Simulation summary

formula & space group & functional & transverse elastic wave velocity in the polycrystal [km s⁻¹] & Debye temperature from elastic constants [K] \\
\hline
RhCoNi$_{3}$ & Imm2 & MACE-MPA-0 (machine-learned potential) & 3.271 & 478.2 \\
ordered Pt$_{3}$Si$_{1.5}$Ge$_{0.5}$ & C2/m & MACE-MPA-0 (machine-learned potential) & 2.038 & 273.6 \\